First-principles data

[MACE-MPA-0 (machine-learned potential)] trigonal ZrBaAs2O8 (P-3, No. 147), Bi_As, 1 in 6: energy of substitution = 2.98 eV
[DFT-r2SCAN] SrRuO3 (R-3c), neutral Ru vacancy, 30-atom cell, from the pure elements: E_f = 2.14 eV
[DFT-HSE06] cubic CuBC4N4 (P-43m, No. 215): calculated maximum gap around the Fermi energy = 4.837 eV, calculated E_LUMO − E_HOMO = 4.837 eV
[optB88-vdW] YCo2AlC (Cmcm): DOS near EF (about ±0.4 eV) = 0.626 states/eV per atom
[vdW-DF-cx] trigonal ZnMn2O6 (P-31m, No. 162): net magnetic moment μ = 0.44 μB per atom
[PET-MAD-S 1.6 (machine-learned potential)] D022 TaAl3 (I4/mmm), Nb substituting for Al (site 1 of 2), 1 in 27: energy of substitution = 1.01 eV
[DFT-PBEsol] hexagonal SnCuBa (P-6m2, No. 187), neutral Vac_Ba, 24-atom cell: DOS near EF (about ±0.4 eV) = 0.780 states/eV per atom
[r²SCAN+rVV10] orthorhombic TiCaO3, In_Ca, 1 in 8 (remark: doubtful: it includes the strain energy of another functional's geometry): energy of substitution = 5.02 eV
[DFT-HSE06] rhombohedral Pd3Mg2Si (R-3m, No. 166), Bi_Si, 1 in 4: energy of substitution = 1.44 eV
[DFT-PBEsol] ZrB12 (Fm-3m), (001) surface, 7.4 Å film: vacuum work function = 5.46 eV
[DFT-PBEsol] cubic AlCoFe2 (F-43m, No. 216): cell parameter a = 5.627 Å
[TM] Ba3SrMg4 (P4/mmm), neutral Ba vacancy (14-fold site), 32-atom cell: DOS near EF (about ±0.4 eV) = 1.066 states/eV per atom